Simulation summary

[PBEsol] Zr2Mg7S11 in C2/m: cell volume per atom = 19.1 Å³ per atom
[r2SCAN] ZnIr4MgKP2 in P4/mmm: cell volume per atom = 17.6 Å³ per atom